First-principles data

According to r2SCAN+rVV10, In-doped antipolar orthorhombic Pbca HfO₂ with 6.25% In on the cation sites and 1.56% charge-compensating O vacancies on the O sites (coherent with the (001) plane of the polar phase at -2% biaxial strain, in its own most stable orientation, one SQS supercell (Hf₃₀In₂O₆₃)) has an effective coordination of In atoms of 6.4, a mean bond distance of In to its bonded neighbours of 2.184 angstrom, an effective coordination of Hf atoms of 6.7, a mean bond distance of Hf to its bonded neighbours of 2.129 angstrom, an effective coordination of O atoms of 3.4 and a mean bond distance of O to its bonded neighbours of 2.131 angstrom.